Calculated properties

According to HSE, a Ge vacancy near the interface of GeO2 on Ge(001) (8.4 Å into the Ge from interface 2, at a site bonded to 4 Ge) (remark: one site in one model; not converged with the cell's size; this method missed its lab check) has a (-1/-2) charge transition level above the VBM of amorphous GeO2 of 3.37 eV, a trap depth below the conduction band of amorphous GeO2, -1/-2 transition of 1.82 eV, an energy of the -2/-3 charge transition level above the valence-band maximum of germanium of 0.64 eV, a thermodynamic transition level (-2/-3), energy below the conduction band minimum of Ge of 0.03 eV, a (-2/-3) charge transition level above the VBM of amorphous GeO2 of 3.84 eV and a trap depth below the conduction band of amorphous GeO2, -2/-3 transition of 1.35 eV.